DFT results

Crystal & Case & Functional & Remark & ⁶⁷Zn NMR quadrupolar coupling parameter C_Q [MHz] \\
\hline
amorphous In-Zn oxide (In:Zn = 1:5) & Zn atom (bonded to 4 O; 3.04 Å from the defect) at interstitial H (charge -1; as a hydroxyl; nearest metals Zn at 2.3 Å, Zn at 2.5 Å, Zn at 2.5 Å, Zn at 2.5 Å and In at 2.8 Å) & LAK on r²SCAN geometries & such values missed their lab check; a learned potential made the glass; it may ionize in a larger cell; metals trap two of the electrons, and in HSE06 such forms are almost never as stable as charge +1; includes a lasting rearrangement of the glass & 14.9 \\
amorphous indium-zinc oxide (1:3 In:Zn) & Zn atom (bonded to 4 O; 3.27 Å from the defect) at an O vacancy holding two H (charge +2; as one H on metal and a hydroxyl; the missing O was bonded to 4 Zn; nearest metals Zn at 1.9 Å, Zn at 1.9 Å, Zn at 2.1 Å, Zn at 3.2 Å and Zn at 3.4 Å) & LAK on r²SCAN geometries & such values missed their lab check; a learned potential made the glass; the sign means little, as η is near 1 & 12.9 \\
amorphous gallium-zinc oxide (1:5 Ga:Zn) & Zn atom (bonded to 4 O; 2.76 Å from the defect) at an O vacancy holding one H (charge -1; as H on metal; the missing O was bonded to 1 Ga and 3 Zn; nearest metals Ga at 1.7 Å, Zn at 1.8 Å, Zn at 2.3 Å, Zn at 2.6 Å and Zn at 3.1 Å) & HSE06 on r²SCAN geometries & such values missed their lab check; a learned potential made the glass; it may ionize in a larger cell; metals trap two of the electrons, and in HSE06 such forms are almost never as stable as charge +1 & 16.9 \\
amorphous gallium-zinc oxide (1:2 Ga:Zn) & Zn atom (bonded to 4 O at 1.92 to 2.22 Å), defect-free quenched configuration #6 & r²SCAN with semicore states & such values missed their lab check; a learned potential made the glass & 27.2 \\
amorphous gallium-zinc oxide (1:1 Ga:Zn) & Zn atom (bonded to 4 O; 3.89 Å from the defect) at interstitial H (charge -1; as a hydroxyl; nearest metals Ga at 2.3 Å, Zn at 2.4 Å, Zn at 2.6 Å, Zn at 2.7 Å and Zn at 2.9 Å) & HSE06 on r²SCAN geometries & such values missed their lab check; a learned potential made the glass; metals trap two of the electrons & 24.4 \\